Au1 Sb1 Sn1 (No. 156); MS0; calculated band gap: 0.00 eV